{"compound": "Nb₆W₅Mn", "space_group": "Immm, orthorhombic", "method": "r2SCAN", "states at the Fermi level [per eV per atom]": 0.57}
{"compound": "SrLaSn₆", "space_group": "P4/mmm, tetragonal", "method": "r2SCAN", "states at the Fermi level [per eV per atom]": 0.49}
{"compound": "Ti₁₀GaSb₆", "space_group": "P3̄1m, trigonal", "method": "r2SCAN", "states at the Fermi level [per eV per atom]": 0.65}
{"compound": "Rh₂FeSn", "space_group": "I4/mmm, tetragonal", "method": "r2SCAN", "states at the Fermi level [per eV per atom]": 0.26}
{"compound": "ZrPo", "space_group": "P63/mmc", "method": "r2SCAN", "states at the Fermi level [per eV per atom]": 0.33}
{"compound": "Ca₂Ni₃Ge₂", "space_group": "Pmma, orthorhombic", "method": "r2SCAN", "states at the Fermi level [per eV per atom]": 0.56}
{"compound": "Zr₃GeCN", "space_group": "P3̄m1, trigonal", "method": "r2SCAN", "states at the Fermi level [per eV per atom]": 0.32}
{"compound": "Ta₄Ru₅Al", "space_group": "P4/mmm, tetragonal", "method": "r2SCAN", "states at the Fermi level [per eV per atom]": 0.61}